Within PBE0-D3(BJ)/SMD//B3LYP-D4 with 12 explicit outer waters, the aqueous half-reaction [Ru(C2H8N2)(H2O)4]³⁺ + e⁻ ⇌ [Ru(C2H8N2)(H2O)4]²⁺ (ligand, in any protonation state: ethylenediamine) (remark: the method's mean absolute error on like measurements is 0.19 V) is found to have an E° vs SHE of 0.03 V.
B on O's site in Dy2O3 in Ia-3 (with the pure elements as reservoirs) was studied in rev-vdW-DF2 with HSE06 band edges (remark: the guest's 4f shell is frozen; not checked against measurements), where its defect formation energy at mid-gap equals 5.90 eV and its energetically most favorable charge state, Fermi level halfway between VBM and CBM equals 3 e.